Formula & Symmetry & System & Method & Mean distance to the closest neighbouring atom [angstrom] & z_max − z_min of the slab's atomic positions [angstrom] & Shortest interatomic distance [angstrom] \\
\hline
La3GaSi(100) & P21/m & 13.7-Å-thick slab & DFT (PBEsol) & 2.863 & 12.79 & 2.503 \\
MgHf2S4(110) & C2/m & 10.2-Å-thick slab & r2SCAN meta-GGA & 2.476 & 9.448 & 2.414 \\